Computed values

Crystal	Symmetry	System	Functional	Result
GaAu3Ca2	R-3m, no. 166	in the unit cell of Ca2Pd3Ga	DFT-r2SCAN	incompressibility 132 GPa
PbCuAgY	F-43m, no. 216	-	DFT-PBEsol	optical reflectivity at a wavelength of 589 nm 62.81 %; real refractive index (589 nm) 2.789; extinction coefficient at 589 nm 3.955; real refractive index (193 nm) 0.950; extinction coefficient at 193 nm 1.911